Q: What does r2SCAN + SOC give for SrSnS2 in P21/c?
A: The undoped Seebeck coefficient (900 K) is -66 μV/K.